Simulation summary

[r²SCAN on r²SCAN+rVV10 geometries] adsorbate-free Pt(111), surface Pt atom (bonded to 9 Pt, and to Cl of the adsorbate; level with the adsorbate-free surface's top heavy atom; one of 4 alike) beside the adsorbed product of the step BCl3 → BCl2* + Cl*, coverage 0.94 per nm² (remark: the program warned about the relaxation's electronic state; the product may have lower forms): net Bader charge of the platinum atom in the ground state = 0.04 e, Bader charge on core-ionised Pt, counting the hole's positive charge = 0.09 e, spread of the Pt 4f7/2 initial-state shifts across like atoms (highest minus lowest) = 0.12 eV